First-principles data

1. a free-standing (-111) film of 6 cation layers cut from monoclinic (P21/c) HfO2, bare, doped with 2 Sc for Hf and 1 O vacancy per 44 Å² cell, dopants in the second cation layer: r2SCAN+rVV10 (remark: not checked against measurements) solution energy (taking up bixbyite Sc2O3 and giving off monoclinic HfO2) 0.719 eV per Sc, change on doping in the vacuum-level step (face near the dopants minus far face) 0.03 eV